Relaxed structures from a DFT study of the aqueous equilibrium [Ag(H2O)4]⁺ + C10H12N2O8⁴⁻ ⇌ [Ag(C10H12N2O8)(H2O)]³⁻ + 3 H2O; ligand, in any protonation state: ethylenediaminetetraacetate

They can include metastable forms and fragments. Learned potentials proposed many of the starting structures.

A dissolved species (1 Ag, 10 C, 14 H, 2 N and 9 O atoms, charge -3, singlet), relaxed in B3LYP-D4 in a continuum of water:
36
pbc="F F F"
Ag -0.205 1.351 -0.903
O -1.09 -0.751 -3.279
C -1.584 -1.639 -2.529
O -2.54 -2.391 -2.858
C -1.066 -1.846 -1.095
N 0.197 -1.21 -0.722
C 1.307 -1.829 -1.456
C 2.662 -1.118 -1.285
O 2.744 0.099 -1.632
O 3.627 -1.795 -0.845
C 0.433 -1.334 0.728
C -0.482 -0.501 1.622
N -0.328 0.954 1.467
C -1.505 1.668 1.955
C -2.741 1.604 1.038
O -2.573 1.488 -0.21
O -3.86 1.728 1.601
C 0.897 1.462 2.076
C 1.378 2.824 1.541
O 2.138 3.478 2.306
O 1.038 3.187 0.381
H -1.023 -2.941 -0.919
H -1.867 -1.462 -0.446
H 1.069 -1.813 -2.529
H 1.425 -2.888 -1.154
H 1.478 -1.056 0.924
H 0.333 -2.394 1.042
H -0.289 -0.8 2.671
H -1.532 -0.752 1.422
H -1.26 2.739 2.043
H -1.796 1.325 2.966
H 1.72 0.76 1.869
H 0.806 1.527 3.177
O 0.783 1.161 -3.11
H 1.558 0.756 -2.634
H 0.148 0.407 -3.222

A dissolved species (1 Ag, 10 C, 12 H, 2 N and 8 O atoms, charge -3, singlet), relaxed in B3LYP-D4 in a continuum of water:
33
pbc="F F F"
Ag 1.544 0.356 0.77
O 0.247 -1.111 2.766
C -0.124 -2.244 2.363
O -0.645 -3.137 3.091
C 0.118 -2.635 0.893
N 0.146 -1.532 -0.059
C 0.843 -1.904 -1.282
C 2.376 -1.981 -1.147
O 2.975 -2.711 -1.978
O 2.955 -1.29 -0.256
C -1.193 -0.978 -0.282
C -1.214 0.421 -0.9
N -0.514 1.448 -0.121
C -1.202 1.828 1.105
C -0.296 2.47 2.173
O 0.94 2.191 2.186
O -0.862 3.217 3.012
C -0.195 2.614 -0.933
C 0.926 2.417 -1.972
O 1.841 1.585 -1.737
O 0.87 3.165 -2.99
H 1.099 -3.138 0.883
H -0.629 -3.401 0.604
H 0.48 -2.867 -1.692
H 0.655 -1.142 -2.055
H -1.709 -0.957 0.688
H -1.794 -1.643 -0.936
H -2.275 0.701 -1.062
H -0.753 0.388 -1.897
H -1.625 0.929 1.58
H -2.051 2.513 0.911
H -1.093 3.004 -1.453
H 0.159 3.422 -0.272

A dissolved species (1 Ag, 10 C, 12 H, 2 N and 8 O atoms, charge -3, singlet), relaxed in B3LYP-D4 in a continuum of water:
33
pbc="F F F"
Ag -1.843 -0.193 0.106
O 2.217 3.278 0.93
C 1.348 3.386 0.025
O 1.3 4.322 -0.826
C 0.225 2.329 -0.109
N 0.211 1.195 0.803
C -0.136 1.54 2.17
C -1.618 1.903 2.401
O -2.515 1.401 1.654
O -1.863 2.661 3.373
C 1.304 0.236 0.634
C 1.218 -0.587 -0.654
N 0.05 -1.475 -0.74
C 0.165 -2.654 0.109
C -1.173 -3.33 0.463
O -2.23 -2.637 0.468
O -1.114 -4.549 0.775
C -0.253 -1.836 -2.122
C -0.953 -0.741 -2.949
O -1.749 0.05 -2.367
O -0.725 -0.743 -4.188
H 0.257 1.966 -1.148
H -0.729 2.872 -0.019
H 0.472 2.366 2.578
H 0.051 0.663 2.812
H 2.293 0.73 0.637
H 1.293 -0.438 1.503
H 2.156 -1.17 -0.75
H 1.191 0.091 -1.519
H 0.837 -3.415 -0.333
H 0.611 -2.363 1.073
H 0.654 -2.167 -2.663
H -0.951 -2.689 -2.123

A dissolved species (1 Ag, 10 C, 12 H, 2 N and 8 O atoms, charge -3, singlet), relaxed in B3LYP-D4 in a continuum of water:
33
pbc="F F F"
Ag -0.573 -0.487 1.692
O 0.867 0.863 3.252
C 1.651 1.658 2.659
O 2.574 2.306 3.221
C 1.536 1.828 1.132
N 0.221 1.529 0.579
C -0.739 2.589 0.873
C -2.217 2.157 0.879
O -2.51 0.98 1.236
O -3.06 3.044 0.579
C 0.257 1.211 -0.856
C 0.84 -0.164 -1.194
N 0.059 -1.287 -0.672
C 0.799 -2.5 -0.37
C 0.224 -3.355 0.779
O -0.439 -2.801 1.709
O 0.495 -4.582 0.751
C -1.218 -1.519 -1.332
C -1.225 -2.02 -2.797
O -0.141 -2.246 -3.397
O -2.376 -2.171 -3.301
H 1.871 2.85 0.867
H 2.275 1.134 0.704
H -0.546 2.972 1.888
H -0.622 3.446 0.183
H 0.841 1.975 -1.408
H -0.772 1.276 -1.24
H 0.946 -0.209 -2.293
H 1.856 -0.245 -0.781
H 0.922 -3.165 -1.242
H 1.813 -2.218 -0.042
H -1.815 -0.595 -1.312
H -1.794 -2.253 -0.747

A dissolved species (1 Ag, 10 C, 14 H, 2 N and 9 O atoms, charge -3, singlet), relaxed in B3LYP-D4 in a continuum of water:
36
pbc="F F F"
Ag -0.378 1.301 -0.875
O -2.679 0.674 -0.948
C -3.133 0.071 0.069
O -4.206 -0.585 0.083
C -2.385 0.209 1.407
N -0.922 0.179 1.325
C -0.356 0.76 2.552
C 1.158 1.03 2.507
O 1.91 0.313 3.216
O 1.559 1.986 1.778
C -0.436 -1.193 1.079
C 0.864 -1.306 0.28
N 0.764 -0.875 -1.122
C 2.085 -0.644 -1.702
C 2.69 0.757 -1.492
O 1.923 1.761 -1.432
O 3.948 0.822 -1.467
C -0.036 -1.783 -1.936
C -0.536 -1.221 -3.279
O -1.018 -2.082 -4.072
O -0.475 0.015 -3.507
H -2.689 1.188 1.809
H -2.766 -0.56 2.105
H -0.849 1.728 2.723
H -0.571 0.106 3.419
H -0.29 -1.72 2.042
H -1.227 -1.745 0.553
H 1.653 -0.711 0.757
H 1.197 -2.363 0.337
H 2.815 -1.399 -1.358
H 2.018 -0.753 -2.796
H -0.944 -2.062 -1.382
H 0.503 -2.73 -2.139
O -0.126 3.657 0.538
H 0.437 4.136 -0.087
H 0.496 3.04 1.017

A dissolved species (1 Ag, 10 C, 12 H, 2 N and 8 O atoms, charge -3, singlet), relaxed in B3LYP-D4 in a continuum of water:
33
pbc="F F F"
Ag -1.585 -0.083 -0.99
O -3.206 -0.394 0.7
C -2.755 -0.682 1.85
O -3.465 -0.783 2.882
C -1.236 -0.864 2.036
N -0.534 -1.324 0.846
C -0.737 -2.752 0.628
C -0.493 -3.247 -0.811
O -0.147 -4.455 -0.928
O -0.7 -2.459 -1.773
C 0.888 -0.969 0.809
C 1.184 0.528 0.679
N 0.612 1.166 -0.51
C 1.31 0.89 -1.755
C 0.453 1.03 -3.029
O -0.801 0.84 -2.968
O 1.069 1.293 -4.093
C 0.238 2.563 -0.34
C 1.348 3.622 -0.145
O 2.539 3.259 0.042
O 0.952 4.825 -0.168
H -1.066 -1.53 2.904
H -0.859 0.13 2.322
H -1.789 -2.998 0.847
H -0.119 -3.358 1.319
H 1.41 -1.334 1.719
H 1.34 -1.503 -0.039
H 0.793 1.061 1.557
H 2.283 0.64 0.72
H 1.653 -0.157 -1.749
H 2.21 1.517 -1.888
H -0.429 2.646 0.534
H -0.361 2.882 -1.208

A dissolved species (1 Ag, 10 C, 12 H, 2 N and 8 O atoms, charge -3, singlet), relaxed in B3LYP-D4 in a continuum of water:
33
pbc="F F F"
Ag 1.074 1.426 0.013
O 2.999 0.842 1.331
C 2.902 -0.221 2.013
O 3.74 -0.588 2.877
C 1.657 -1.115 1.844
N 1.025 -1.041 0.534
C 1.783 -1.782 -0.471
C 1.698 -1.269 -1.924
O 1.615 -2.149 -2.827
O 1.785 -0.03 -2.133
C -0.399 -1.392 0.553
C -1.224 -0.76 -0.571
N -1.279 0.706 -0.536
C -2.207 1.218 0.469
C -1.699 1.27 1.925
O -0.531 1.687 2.144
O -2.53 0.95 2.822
C -1.515 1.307 -1.842
C -0.991 2.748 -1.998
O 0.001 3.126 -1.307
O -1.566 3.461 -2.862
H 1.936 -2.149 2.123
H 0.941 -0.763 2.603
H 1.511 -2.855 -0.458
H 2.854 -1.719 -0.217
H -0.532 -2.491 0.48
H -0.813 -1.095 1.525
H -2.245 -1.19 -0.512
H -0.817 -1.065 -1.543
H -2.448 2.264 0.223
H -3.16 0.655 0.447
H -0.981 0.719 -2.604
H -2.585 1.298 -2.124

A dissolved species with 12 outer waters (1 Ag, 10 C, 36 H, 2 N and 20 O atoms, charge -3, singlet), relaxed in B3LYP-D4 in a continuum of water:
69
pbc="F F F"
Ag 0.857 0.499 0.332
O 0.114 -0.746 2.575
C 0.016 -1.993 2.461
O -0.227 -2.785 3.423
C 0.259 -2.649 1.096
N -0.033 -1.807 -0.055
C 0.683 -2.245 -1.243
C 2.164 -1.849 -1.286
O 2.863 -2.411 -2.179
O 2.61 -0.985 -0.482
C -1.479 -1.651 -0.26
C -1.875 -0.442 -1.107
N -1.453 0.853 -0.561
C -2.2 1.264 0.619
C -1.457 2.235 1.544
O -0.214 2.405 1.412
O -2.158 2.801 2.434
C -1.441 1.89 -1.583
C -0.277 1.809 -2.579
O 0.804 1.274 -2.228
O -0.478 2.349 -3.71
H 1.329 -2.912 1.088
H -0.3 -3.603 1.058
H 0.616 -3.34 -1.394
H 0.234 -1.784 -2.135
H -1.948 -1.573 0.731
H -1.911 -2.554 -0.735
H -2.975 -0.473 -1.247
H -1.437 -0.537 -2.11
H -2.421 0.383 1.24
H -3.179 1.714 0.362
H -2.391 1.916 -2.151
H -1.338 2.874 -1.099
O 1.758 -3.855 -4.201
H 2.146 -3.337 -3.45
H 2.457 -3.873 -4.871
O 1.227 2.351 -5.806
H 1.318 3.277 -6.074
H 0.603 2.368 -5.031
O -0.943 -2.074 5.928
H -0.702 -2.331 4.997
H -1.912 -2.099 5.95
O -1.056 2.876 4.98
H -1.478 2.896 4.09
H -0.689 1.961 5.049
O 4.568 -0.744 -3.609
H 3.988 -1.374 -3.122
H 3.996 0.05 -3.749
O -2.777 3.582 -4.465
H -2.542 3.987 -5.312
H -1.949 3.126 -4.166
O 0.105 0.386 5.045
H -0.305 -0.343 5.558
H 0.125 0.008 4.127
O -0.426 -5.486 3.232
H -0.343 -4.498 3.274
H -0.376 -5.774 4.155
O 3.01 1.515 -3.792
H 2.225 1.415 -3.192
H 2.594 1.806 -4.631
O 5.133 0.027 -0.899
H 4.245 -0.345 -0.677
H 5.183 -0.144 -1.862
O 1.16 3.755 3.372
H 0.703 3.311 2.617
H 0.534 3.588 4.106
O -4.593 1.836 3.183
H -4.631 2.045 4.128
H -3.714 2.184 2.886

A dissolved species with 12 outer waters (1 Ag, 10 C, 38 H, 2 N and 21 O atoms, charge -3, singlet), relaxed in B3LYP-D4 in a continuum of water:
72
pbc="F F F"
Ag -0.254 0.733 -0.716
O -1.522 -0.824 -2.452
C -1.761 -1.959 -1.956
O -2.627 -2.763 -2.405
C -1.026 -2.389 -0.684
N 0.238 -1.706 -0.422
C 1.27 -2.219 -1.335
C 2.599 -1.458 -1.241
O 2.645 -0.28 -1.692
O 3.591 -2.05 -0.728
C 0.642 -1.83 0.988
C -0.186 -0.991 1.959
N -0.097 0.461 1.742
C -1.216 1.154 2.374
C -2.535 1.095 1.596
O -2.506 1.011 0.343
O -3.602 1.194 2.275
C 1.183 1.021 2.16
C 1.521 2.383 1.547
O 2.513 2.986 2.058
O 0.853 2.815 0.573
H -0.892 -3.487 -0.711
H -1.732 -2.181 0.133
H 0.9 -2.117 -2.365
H 1.457 -3.292 -1.143
H 1.697 -1.539 1.068
H 0.587 -2.887 1.319
H 0.134 -1.251 2.987
H -1.245 -1.273 1.888
H -0.98 2.227 2.453
H -1.389 0.791 3.404
H 1.997 0.351 1.847
H 1.258 1.108 3.262
O 0.934 1.449 -2.824
H 1.554 0.728 -2.547
H 0.41 1.093 -3.576
O -5.904 1.168 0.812
H -5.067 1.183 1.344
H -6.61 1.305 1.461
O 4.339 1.819 -1.28
H 3.66 2.524 -1.395
H 3.825 0.985 -1.415
O 4.606 -1.039 1.711
H 4.707 -0.062 1.621
H 4.277 -1.337 0.837
O 4.9 1.706 1.403
H 4.753 1.772 0.426
H 4.097 2.131 1.776
O -3.697 1.319 4.988
H -4.641 1.424 5.176
H -3.642 1.275 3.998
O -3.606 -4.856 -0.957
H -3.217 -4.098 -1.461
H -4.536 -4.613 -0.834
O 2.19 3.615 -1.641
H 1.71 3.435 -0.795
H 1.757 2.992 -2.264
O -5.167 -1.498 -2.256
H -4.812 -0.587 -2.157
H -4.35 -2.026 -2.374
O 3.327 -4.327 0.762
H 3.381 -3.514 0.199
H 2.464 -4.256 1.196
O 3.583 5.08 0.639
H 3.163 4.342 1.149
H 3.377 4.865 -0.285
O -0.672 0.247 -4.765
H -1.354 0.828 -5.135
H -1.113 -0.223 -4.016
O -3.711 0.912 -2.089
H -2.96 0.373 -2.415
H -3.473 1.029 -1.141
